Computed values

When Zr2N [P4_2/mnm] (uniaxial strain ε = +3.6% along [001]) is calculated with DFT (PBEsol), the volume is 16 Å³ per atom.